r2SCAN+U run on BaMo₂O₂(P₂O₇)₂ (P2₁/c, no. 14) finished: magnitude of C_Q(Mo) = 1.54 MHz, Mo NQR frequency ν_NQR (highest line) = 0.442 MHz